## orthorhombic BaSrRu<sub>2</sub>O<sub>6</sub> (Amm2, #38)
MACE-MPA-0 (machine-learned potential) results
remark: without LO-TO splitting
top zone-centre optical mode: 526 1/cm

## MoTaS3Se (P-6m2), on the lattice of MoReS3Se
SCAN results
largest local spin magnetic moment μ<sub>spin</sub>: 0.375 μ_B